First-principles data

Crystal, System, Method, Mean length of the stretching bonds [Å]
α-cristobalite SiO2(101) slab bearing 4.9 single silanols (≡Si-OH) per square nanometer of surface, "band of the Si-O stretch of OH bonded to Si (mixed with the bend of OH bonded to Si; motion of the slab's own bonds; 6 modes per cell) at the reacting site before the step O-H* + SiMe3(NEt2) → O-SiMe2(NEt2)* + CH4, supercell cross-section 1.6 nm²", rev-vdW-DF2, 1.645